{"compound": "zinc-blende GaSb", "space_group": "F-43m", "system": "vacancy of Ga, net spin 1 μB at charge -2 and 0 μB at charge -3", "method": "HISS", "remark": "such values missed their lab check", "vertical emission energy if radiative (electron capture at charge -2) [eV]": 0.35, "vertical photoionization energy (electron release from charge -3) [eV]": 0.62, "vertical emission energy if radiative (hole capture at charge -3) [eV]": 0.46, "vertical photoionization energy (hole release from charge -2) [eV]": 0.73}
{"compound": "m-HfO2", "system": "vacancy-Sc pair (VO–ScHf), O sublattice position coordinated by 3 Hf atoms, mean separation 2.08 Å, total spin magnetization 1 μB (charge state 0), 0 μB (charge state -1), metastable state of the -1 defect", "method": "DFT (r2SCAN)", "remark": "the host also self-traps holes; such energies were too low in their lab check", "vertical emission energy if radiative (hole capture at charge -1) [eV]": 2.90}
{"compound": "β-Ga2O3", "system": "vacancy-N pair (VGa–NO), mean bond lengths 1.84 Å to the 4 O neighbours of the Ga site and 1.91 Å to the 3 Ga neighbours of the O site, net magnetization 1 μB at charge +3 and 0 μB at charge +2, metastable configuration of charge +2", "method": "DFT (r2SCAN)", "remark": "one charge is never the lowest (negative U); the same atoms are lower as another defect; it has rearranged away from the named sites; such energies were too low in their lab check", "vertical emission energy if radiative (electron capture at charge +3) [eV]": 0.39}
{"compound": "alpha-Ge", "system": "substitutional Pd dopant (PdGe), total magnetic moment 1 μB for q = -1 and 0 μB for q = -2", "method": "HISS", "remark": "the spin is unsure; such values missed their lab check", "vertical emission energy if radiative (electron capture at charge -1) [eV]": 0.13, "vertical photoionization energy (electron release from charge -2) [eV]": 0.41, "vertical emission energy if radiative (hole capture at charge -2) [eV]": 0.65, "vertical photoionization energy (hole release from charge -1) [eV]": 0.94}